Crystal & Space group & Method & Result \\
\hline
rhombohedral RhLaBr & R-3m & r2SCAN+rVV10 & occupation n_5d per La atom 1.8; centroid of the occupied La 5d PDOS (EF = 0) -2.82 eV; occupation n_4f per La atom 0.2; centroid of the occupied La 4f PDOS (EF = 0) -2.03 eV; occupation n_4d per Rh atom 8.3; centroid of the occupied Rh 4d PDOS (EF = 0) -2.24 eV \\
monoclinic Co2Ag4F9 & C2/c & r2SCAN+U & magnetic moment at the Co site 2.75 μ_B \\
monoclinic VLa2CaO6 & P2_1/c & r2SCAN+U & mean V spin magnetic moment including the spin polarization it induces 1 μ_B \\
hexagonal RhZr6P2 & P-62m & r²SCAN & Bader volume averaged over Zr sites 16.7 Å³; Bader volume averaged over Rh sites 24.5 Å³; Bader volume averaged over P sites 23.8 Å³ \\